C20H22Ag2F12O4S4 (P-1) | r2SCAN+rVV10 | EFG Vzz (Ag): 8.85 ×10²¹ V/m² | EFG asymmetry parameter η at the Ag site: 0.71